Compound  Space group  Functional  Bulk modulus K [GPa]  measured
PtGe₂O₆  Pbcn, #60  r2SCAN  253  -
Hg₈GaGe₂AsTe₁₆  P4̄, #81  r²SCAN+rVV10  33  -
Ta₃Ru₈Al₅  I4/mmm, #139  r2SCAN  249  -
BaCuInS₃  Cmcm, #63  r²SCAN+rVV10  62  -
Ca2ZnAl  Pmc21  r2SCAN  35  -
GaAl₂N₃  P3m1, #156  r2SCAN  206  -
TlCl₃  Pnnm, #58  r²SCAN+rVV10  27  -
Zn  P6₃/mmc, #194  r²SCAN+rVV10  84  Zn (hcp, P63/mmc): bulk modulus 59.8 GPa (isothermal)
TaNbN2  Pmm2  r2SCAN  346  -
Nb₇C₆  C2/m, #12  r2SCAN  258  -
W₃Al₂Si₄  C2, #5  r2SCAN  215  -
Mg2Ti5N8  C2/m  r2SCAN  210  -
Ti2Ga3N  P-3m1  r²SCAN+rVV10  132  -
spinel HgIn₂S₄  -  r²SCAN+rVV10  76  -
BaCePd₂  Pmmn, #59  r2SCAN  33  -
LiNi₈Ga₃O₁₆  C2, #5  r²SCAN+U  177  -
RhBi3  Pnma  r²SCAN+rVV10  49  -
NaZn3GaS5  P212121  r²SCAN+rVV10  61  -
anti-CdI2-type Ta₂C  -  r2SCAN  273  -
CsMg₄Al₈P₃Te₁₂  I4̄, #82  r2SCAN  35  -
Zn₂SnGe₂O₈  C2/c, #15  r2SCAN  149  -
NaGaGeO4  Pna21  r2SCAN  49  -
Pb₂MgSe₃  P3̄m1, #164  r²SCAN+rVV10  58  -
LaPrHo₂Sb₂Se₂  I4/mmm, #139  r2SCAN  70  -
ThOs2P2  C2/c  r2SCAN  192  -
Y₁₁W₁₂O₄₅(BO₃)  Cm, #8  r²SCAN+U  138  -
Mg₆B₁₄O₂₆(SO₄)  R3, #146  r2SCAN  128  -
Be₆BPO₄N₄  Pnma, #62  r²SCAN+rVV10  247  -
SrRh₆SbAs₃  P6̄m2, #187  LDA  191  -
Ni₂₅Si₉  P3̄, #147  r2SCAN  225  -
Ca2GaAl3O8  Pm  r2SCAN  165  -
LaGaTeO6  P-31c  r2SCAN  146  -